Simulation summary

Formula	Case	Theory	Result
gaseous Ti(NCO)(NMe2)3	-	PBE0-D3(BJ)	shortest Ti-N bond in the coordination sphere of the central atom 1.875 Å; maximum centre–ligand Ti–N bond distance 1.958 Å; IAO atomic charge at the Ti center 1.32 e; q(Ti) of the central atom from Bader analysis 2.13 e
gaseous Ti(NH2)3(NMe2)	-	PBE0-D3(BJ)	shortest Ti-N bond in the coordination sphere of the central atom 1.875 Å; maximum centre–ligand Ti–N bond distance 1.906 Å; IAO atomic charge at the Ti center 1.39 e; q(Ti) of the central atom from Bader analysis 2.17 e
gaseous Ti(NMe2)3(iPr-amd)	iPr-amd: N,N'-diisopropylacetamidinato	PBE0-D3(BJ)	shortest Ti-N bond in the coordination sphere of the central atom 1.889 Å; maximum centre–ligand Ti–N bond distance 2.236 Å; IAO atomic charge at the Ti center 1.34 e; q(Ti) of the central atom from Bader analysis 2.16 e
gaseous Ti(NHMe)4	name: tetrakis(methylamido)titanium	ωB97X-D3(BJ)	shortest central atom–ligand distance d(Ti–N) 1.887 Å; longest centre–ligand distance r$_{max}$(Ti–N) 1.893 Å; smallest N–Ti–N valence angle 107 °; widest N–Ti–N angle 113 °
gaseous TiH(NHMe)3⁺	doublet, rearranged, cation of: hydridotris(methylamido)titanium	ωB97X-D3(BJ)	shortest titanium–nitrogen distance 1.856 Å
gaseous Ti(NMe2)3(O2CH)	-	PBE0-D3(BJ)	shortest Ti-N bond in the coordination sphere of the central atom 1.869 Å; maximum centre–ligand Ti–N bond distance 1.893 Å; shortest Ti-O bond in the coordination sphere of the central atom 2.135 Å; maximum centre–ligand Ti–O bond distance 2.232 Å; IAO atomic charge at the Ti center 1.35 e; q(Ti) of the central atom from Bader analysis 2.14 e